Simulation summary

Calculations on monoclinic Ag2Li3Cl6 (No. 12) with DFT (r2SCAN) yield a net spin moment of 0.09 μB/atom.

With r2SCAN+U, we obtain for monoclinic PuRb3Br6 (No. 14) a net spin moment of 0.50 μB/atom.

With DFT (r2SCAN), we obtain for tetragonal Rh2EuAs2 (No. 139) a net spin moment of 0.00 μB/atom.

With r2SCAN+rVV10, we obtain for cubic YbKFr2I6 (No. 225) a net spin moment of 0.00 μB/atom.